Ga3NP2 [I-4m2, No. 119], neutral N-on-P antisite (N_P), 30-atom host supercell, chemical potentials taken from the elemental phases / WC (remark: doubtful: it includes the strain energy of another functional's geometry) / formation energy: -0.50 eV
(010)-oriented VNiSi surface [Pnma, No. 62], 3.5 Å thin film / HSE06 (remark: doubtful) / WF: 4.58 eV
Cs3VO2S2 [Imm2], (100) surface, 9.8 Å film / HSE06 / valence band maximum below the vacuum level: 5.04 eV
SrCuGe [P-6m2], (11-20) surface, 8.3 Å film / PBEsol / surface energy per unit area: 1.03 J m-2
Ca2Ag8BiSb [P-4m2, No. 115] / PET-MAD-S 1.6 (machine-learned potential) / atomic volume: 21.1 Å³ per atom
Au2C3Se3 [P-1, No. 2] / PET-OMAD-S (machine-learned potential) / ΔEf: 0.24 eV atom⁻¹
W2TiSi2C5 [P3m1, No. 156], Al incorporated on the Si sublattice (Al_Si) (site 2 of 2), 1/8 substitution / r2SCAN / a-axis lattice constant: 3.163 angstrom / c-axis lattice parameter: 13.86 angstrom / ⟨d⟩ from the doped site to its 4 NNs: 2.027 angstrom / change in cell volume per atom: 0.795 %
L12 Ni3Sn [Pm-3m, No. 221], Ir incorporated on the Ni sublattice (Ir_Ni), 1/24 substitution / HSE06 (remark: doubtful: it includes the strain energy of another functional's geometry) / substitution energy E_sub: 0.27 eV
(10-10)-oriented Cs3Cl2Br surface [P-3m1, No. 164], 8.6 Å thin film / r2SCAN / surface energy per unit area: 0.29 J m-2
Mn2GeI6 [P-31m, No. 162] / DD-RSH-CAM (remark: not the ground state; doubtful: the step to a band edge, which was taken from another method's bands, may not hold here) / calculated widest gap in the density of states around EF: 4.247 eV / calculated energy gap between occupied and unoccupied states: 4.247 eV
(110)-oriented Ti5MoRu4 surface [P4/mmm, No. 123], 8.6 Å thin film / r2SCAN / surface energy per unit area: 2.75 J m-2
(100)-oriented HfZrNb2Sn2 surface [I4mm, No. 107], 6.0 Å thin film / HSE06 (remark: doubtful: it includes the strain energy of another functional's geometry) / surface energy per unit area: 2.13 J m-2
WMoSe2Te2, neutral Te vacancy in a sheet, 36-atom cell / HISS (remark: doubtful) / E_vac − E_CBM: 4.00 eV
SrGe2P2 [R-3m, No. 166], 2D sheet, 2 ML / HISS / calculated E_gap: 0.39 eV
Zr2TiCo3Cu6 [Fmmm] / BEEF-vdW / ΔEf: -0.14 eV atom⁻¹
(110)-oriented Y2V2O7 surface [C2/m, No. 12], 16.0 Å thin film / HISS (remark: doubtful: the cells may be in different spin or electronic states, so their differences needn't come from the stated change) / calculated E_gap: 1.92 eV
LaCN2F [Cmcm], (100) surface, 5.8 Å film / LDA / E_vac − E_CBM: 2.17 eV
In4Ga2B2As7N [P1], close pair / SCAN+rVV10 (remark: doubtful: it includes the strain energy of another functional's geometry) / pair interaction energy E_int (negative values indicate attraction): -0.078 eV
LiH2N, 2D sheet / r2SCAN / E_vac − E_CBM: 1.11 eV
Cu6InSn [P-6m2, No. 187] / r2SCAN / density: 9.149 g/cm3 / mean NN distance: 2.605 angstrom / mean nearest-neighbour (NN) distance of indium for a coordination number of 12: 2.732 angstrom
SnWMoS6 [Cm, No. 8] / rev-vdW-DF2 (remark: doubtful) / hole effective mass (harmonic mean over directions): 1.300 m_e
Hf4NbW3C6 [P1, No. 1] / PET-OMAD-S (machine-learned potential) / K0: 217 GPa
InGa6As4Sb3 [P1] / LDA (remark: doubtful: the k-points may have missed a band edge, or a crossing of bands) / calculated energy gap between occupied and unoccupied states: 0.105 eV
Fe3Ge [Fm-3m, No. 225], Au incorporated on the Fe sublattice (Au_Fe) (next to 8 Fe), 1/24 substitution / PBEsol+DMFT / largest long-lived d-shell local moment in the paramagnetic state: 2.359 μB / maximum equal-time d-shell moment: 2.615 μB